formula; system; theory; remark; segregation energy from a substitutional site in bulk RhAl (negative if bound) (most stable site) [eV]
Σ3 (111)[1-10] symmetric tilt CSL boundary in CsCl-type RhAl with Al substituted by P; one solute atom per 0.61 nm²; RPBE; not checked against measurements; -1.30